First-principles data

Crystal; System; Functional; Remark; Result
amorphous In₂O₃; "O atom (bonded to 4 In; 2.53 Å from the defect) at interstitial H (charge +1; as a hydroxyl; nearest metals In at 2.7 Å, In at 2.7 Å, In at 2.7 Å, In at 2.8 Å and In at 2.9 Å)"; DFT-r2SCAN; "not checked against measurements; a learned potential made the glass; without the cell's charged background, about 0.2 eV higher per unit of positive charge; with the core hole its sign may differ"; "initial-state O 1s core-level shift (CLS) from the mean O binding energy in the defect-free film -0.22 eV; initial-state oxygen 1s core-electron binding energy minus that of the same atom without the defect 0.07 eV"
outward C diffusion at TaSi₂(10-12) (Si-terminated); 1.0 C atoms/nm², from its most stable site up to 2.15 Å deep to that on the surface; rev-vdW-DF2; not checked against measurements; "overall activation barrier Ea (not ZPE-corrected) 0.60 eV; ZPE-corrected barrier minus uncorrected barrier -0.02 eV; frequency factor at 300 °C 7.2e+12 s⁻¹"